DFT results

r2SCAN meta-GGA run on Fe₃NaO₅ (C2/m) finished: maximum local magnetic moment = 3.88 μ_B, magnetization = 0.00 T, energetic preference for ferromagnetism over the lowest-lying alternative ordering = -255 meV per magnetic atom
HSE06 hybrid DFT run on ordered Cs₀.₅K₀.₅F (Fd-3m) finished: net magnetic moment μ = 0.0 Bohr magnetons per atom
r2SCAN meta-GGA run on YNbPd2Sn2 (I-42d) finished: atomic volume = 22 Å3/atom
r2SCAN+rVV10 run on orthorhombic silicon diselenide finished: crystal density = 3.68 g/cm^3, formation energy ΔEcp relative to the most competing phases = 15 meV atom⁻¹, cohesive energy (E_coh) = 3.90 eV atom⁻¹; vs experimental value: density = 3.65 g/cm³; SiSe2 (phase not stated): cohesive energy = 3.61 eV per atom (heats of formation)
r2SCAN+rVV10 run on Cs₂FeSbSe₄ (C2/m) finished: net magnetic moment μ = 0.0 Bohr magnetons per atom
DFT (PBE) run on Os₇Si₅Zr₆ (Imm2) finished: formation energy per atom = -0.7 eV atom⁻¹
r2SCAN+U run on NaMnVO4 (C2/c) finished: formation energy per atom = -2.3 eV atom⁻¹
DFT (PBE) run on cesium lithium tungstate (I-4) finished: calculated band-gap energy = 4.7 eV
r2SCAN+U run on Co3O3(PO4) (R3m) finished: atomic volume = 11 Å3/atom
r2SCAN meta-GGA run on As₂CuNaO₆ (R3) finished: crystal density = 4.86 g/cm^3, formation energy ΔEcp relative to the most competing phases = 68 meV atom⁻¹, cohesive energy (E_coh) = 4.08 eV atom⁻¹
r2SCAN meta-GGA run on Eu₂F₆Mg (I4/mmm) finished: crystal density = 6.17 g/cm^3, formation energy ΔEcp relative to the most competing phases = 51 meV atom⁻¹, cohesive energy (E_coh) = 5.22 eV atom⁻¹
r2SCAN meta-GGA run on GaIrMgZr (F-43m) finished: formation energy per atom = -0.6 eV atom⁻¹